crystal  space group  system  method  remark  surface energy [J/m²]
potassium tantalum oxide  C2/c  (0 1 0) surface plane, 10.6 Å film  HISS  doubtful: it includes the strain energy of another functional's geometry  0.70
In3BAs2Sb2  Cm  (0 1 0) surface plane, 6.3 Å film  DFT-r2SCAN  -  0.51
GaAlNP  P3m1  (11-20) surface plane, 5.2 Å film  WC  doubtful: it includes the strain energy of another functional's geometry  0.80
V5Cr4  I4/mmm  (1 1 0) surface plane, 12.3 Å film  DFT-HSE06  doubtful: it includes the strain energy of another functional's geometry  3.12